Calculated properties

1. aqueous cleavage of the Si-C bond of Si(OH)2F-CH2SiH3 (a cluster model of SiC or SiCO) by OH⁻ with N(CH3)4⁺, explicit solvation by 3 extra waters, 1 molar etchant in preassociated form, associative channel: ωB97M-V/SMD//B3LYP-D4 (remark: this method missed its lab check) G(reactant complex) − G(separated reactants) at 25 °C -28.1 kJ mol⁻¹, G(TS1) − G(separated reactants) for Si–O formation at 25 °C 29.2 kJ mol⁻¹, ΔG(INT) vs. separated reactants (adduct, 25 °C) -6.0 kJ mol⁻¹, Gibbs energy at 25 °C of the second transition state, where the Si–C bond is cleaved and hydrogen is transferred, referenced to infinitely separated reactants 86.5 kJ mol⁻¹, Gibbs free energy of the product complex relative to the separated reactants at 25 °C -100.8 kJ mol⁻¹
2. aqueous Si(OH)F<sub>2</sub>-OSiH<sub>3</sub> + H<sub>3</sub>PO<sub>4</sub> reaction (Si–O cleavage, SiO<sub>2</sub> cluster model), no added explicit waters, c(etchant) = 1 mol dm⁻³, via an associative pathway: PBE0-D3(BJ)/SMD//B3LYP-D4 (remark: this method missed its lab check) G(reactant complex) − G(separated reactants) at 25 °C 11.7 kJ mol⁻¹, G(TS1) − G(separated reactants) for Si–O formation at 25 °C 30.3 kJ mol⁻¹, free energy of intermediate 1 (adduct) at 25 °C with respect to the separated reactants 24.3 kJ mol⁻¹, ΔG of TS2 vs. separated reactants (H transfer, 25 °C) 50.6 kJ mol⁻¹, ΔG(IM2) relative to isolated reactants (adduct, T = 25 °C) 49.8 kJ mol⁻¹, ΔG(TS3, Si–O cleavage) vs. separated reactants at 25 °C 53.9 kJ mol⁻¹
3. the aqueous cleavage of the Si-H bond of SiH-H on an edge of a ten-atom cage cut from silicon and capped with H, as on a (100) face (a cluster model of silicon) by NH2O⁻, 3 further explicit waters, etchant at 1 mol/L, associative path: PBE0-D3(BJ)/SMD//B3LYP-D4 (remark: this method missed its lab check) G(reactant complex) − G(separated reactants) at 25 °C 25.1 kJ mol⁻¹, ΔG(INT) vs. separated reactants (adduct, 25 °C) 6.4 kJ mol⁻¹, free energy of the second transition state (Si–H bond breaking and hydrogen transfer) with respect to the isolated reactants at 25 °C 65.8 kJ mol⁻¹, Gibbs free energy of the product complex relative to the separated reactants at 25 °C -42.0 kJ mol⁻¹
4. breaking of the Si-O bond in a cluster model of SiO<sub>2</sub>, Si(OH)<sub>3</sub>-OSi(OSiH<sub>3</sub>)<sub>3</sub>, by HF with H<sub>3</sub>O⁺ participation in the aqueous phase, explicit solvation by 3 extra waters, 1 molar etchant in preassociated form, associative channel: ωB97M-V/C-PCM//B3LYP-D4 (remark: this method missed its lab check) G(reactant complex) − G(separated reactants) at 25 °C 31.1 kJ mol⁻¹, first transition-state free energy with respect to infinitely separated reactants (silicon–fluorine bond formation and hydrogen transfer, 25 °C) 70.2 kJ mol⁻¹, free energy of intermediate 1 (adduct) at 25 °C with respect to the separated reactants 34.5 kJ mol⁻¹, ΔG(IM2) relative to isolated reactants (adduct, T = 25 °C) 31.6 kJ mol⁻¹, ΔG(TS3, Si–O cleavage) vs. separated reactants at 25 °C 38.7 kJ mol⁻¹, Gibbs free energy of the product complex relative to the separated reactants at 25 °C 32.3 kJ mol⁻¹
5. attack of aqueous F⁻, accompanied by NH<sub>4</sub>⁺, on SiCN (modeled by the Si(CH<sub>3</sub>)<sub>2</sub>(NH<sub>2</sub>)-NHSiH<sub>3</sub> cluster) with rupture of the Si–N bond, explicit solvation by 3 extra waters, 1 molar etchant in preassociated form, associative channel: ωB97M-V/C-PCM//B3LYP-D4 (remark: this method missed its lab check) G(reactant complex) − G(separated reactants) at 25 °C 28.0 kJ mol⁻¹, first transition-state free energy with respect to infinitely separated reactants (silicon–fluorine bond formation and hydrogen transfer, 25 °C) 76.8 kJ mol⁻¹, ΔG(INT) vs. separated reactants (adduct, 25 °C) 39.9 kJ mol⁻¹, Gibbs free energy of the product complex relative to the separated reactants at 25 °C -22.4 kJ mol⁻¹
6. reaction of the OH⁻ anion with SiF<sub>3</sub>–OSiH<sub>3</sub> (model compound for SiO<sub>2</sub>) that cleaves the Si–O linkage in water, 6 added explicit waters, c(etchant) = 1 mol/L, along the associative path: ωB97M-V/C-PCM//B3LYP-D4 (remark: this method missed its lab check) G(reactant complex) − G(separated reactants) at 25 °C 32.8 kJ mol⁻¹, free energy of intermediate 1 (adduct) at 25 °C with respect to the separated reactants -74.5 kJ mol⁻¹, Gibbs free energy change ΔG on going from the separated reactants to the second TS (Si–O bond formation) at 25 °C -46.0 kJ mol⁻¹, ΔG(IM2) relative to isolated reactants (adduct, T = 25 °C) -51.2 kJ mol⁻¹, ΔG(INT3, adduct) vs. separated reactants at 25 °C -19.3 kJ mol⁻¹, ΔG for forming the fourth intermediate, an adduct, from the isolated reactants at 25 °C -33.8 kJ mol⁻¹
7. the aqueous cleavage of the Si-N bond of Si(OPO(OH)2)(OH)2-NHSiH3 (a cluster model of nitride in phosphoric acid) by HF with HCl, 3 further explicit waters, etchant at 1 mol/L, its parts already together, associative path: ωB97M-V/C-PCM//B3LYP-D4 (remark: this method missed its lab check) G(reactant complex) − G(separated reactants) at 25 °C -21.2 kJ mol⁻¹, first transition-state free energy with respect to infinitely separated reactants (silicon–fluorine bond formation and hydrogen transfer, 25 °C) -12.6 kJ mol⁻¹, ΔG(INT) vs. separated reactants (adduct, 25 °C) -57.0 kJ mol⁻¹, ΔG of TS2 vs. separated reactants (Si–N cleavage, 25 °C) -37.2 kJ mol⁻¹, Gibbs free energy of the product complex relative to the separated reactants at 25 °C -83.3 kJ mol⁻¹
8. the aqueous cleavage of the In-N bond of In(OH)F(H2O)-NHIn(OH)2(H2O) (a cluster model of InN) by H3PO4, 3 further explicit waters, etchant at 1 mol/L, a path on which the metal first binds the new group: ωB97M-V/SMD//B3LYP-D4 (remark: this method missed its lab check; includes the metal's uptake of water; the metal may hold too few waters; forms with a further bridge, which can be much lower, were left out) G(reactant complex) − G(separated reactants) at 25 °C -80.3 kJ mol⁻¹, G(TS1) − G(separated reactants) for In–O formation at 25 °C -60.8 kJ mol⁻¹, ΔG of the intermediate vs. separated reactants (bond intact, new ligand other than H2O on the metal, 25 °C) -97.8 kJ mol⁻¹, Gibbs free energy ΔG at 25 °C of the second transition state, in which the In–N bond breaks and H is transferred, referenced to infinitely separated reactants -29.1 kJ mol⁻¹, Gibbs free energy of the product complex relative to the separated reactants at 25 °C -116.3 kJ mol⁻¹